DFT results

DFT-r2SCAN predicts that the F interstitial (F(i)) in cubic scandium trialuminide (space group Pm-3m, No. 221) (other low-energy F position, CN = 2 (Al), 1.48 Å to the nearest regular Al lattice site) has a minimum F-Al distance of 1.82 Å.

DFT-r2SCAN gives F bound to the Rh vacancy in cubic rhodium aluminide (space group Pm-3m, No. 221) (fluorine with 2 Al in its first coordination shell) a minimum F-Al distance of 1.96 Å and a distance from F to the nearest ideal Rh lattice site (vacant) of 0.69 Å.

DFT-r2SCAN gives F_i at the Σ3 (112)[1-10] STGB in CsCl-type RuAl (with 4.59 solute atoms per square nanometre) a shortest F–Al interatomic distance of 1.78 Å, a shortest F–Ru interatomic distance of 2.22 Å, a Bader charge qB of the F impurity of -1.01 e and a Δδn (normal expansion, relative to clean GB) of 0.34 Å.

DFT-r2SCAN gives the Si_Al–F_Al pair (with F off-center) in cubic aluminum (space group Fm-3m, No. 225) (108-site supercell, pair separation 3.27 Å, lattice-site separation 3.99 Å, 2 common host neighbors, F coordinated by 3 Al) a minimum F-Al distance of 1.93 Å and a distance of the fluorine atom from its nominal lattice position of 1.56 Å.

DFT-r2SCAN predicts that the F interstitial (F(i)) in cubic IrAl (space group Pm-3m, No. 221) (F at its preferred site, with 2 Al and 2 Ir in its coordination shell) (remark: the real crystal is probably full of vacancies, unlike this ideal one) has a minimum F-Al distance of 1.78 Å, a minimum F-Ir distance of 2.23 Å and a distance between the F atom and the closest Al site of the perfect lattice of 1.55 Å.

DFT-r2SCAN gives F trapped at a vacancy of Cu in CuAl2 (space group I4/mcm) (F next to 2 Al) a minimum F-Al distance of 1.77 Å, a F distance to the closest unrelaxed Al site (occupied sites only) of 1.34 Å and a distance from F to the nearest Cu vacancy of 3.2 Å.

DFT-r2SCAN gives interstitial F at the Σ3 (111)[1-10] symmetric tilt grain boundary in CsCl-type NiAl (1.76 solute atoms per nm²) a shortest F–Al interatomic distance of 1.93 Å, a Bader charge qB of the F impurity of -1.06 e and a Δδn (normal expansion, relative to clean GB) of 0.08 Å.

DFT-r2SCAN gives F bound to the Al vacancy in cubic ScAl (space group Pm-3m, No. 221) (1 Al and 4 Sc around the fluorine atom) a minimum F-Al distance of 1.98 Å, a minimum F-Sc distance of 2.31 Å and a distance from F to the nearest ideal Al lattice site (vacant) of 1.68 Å.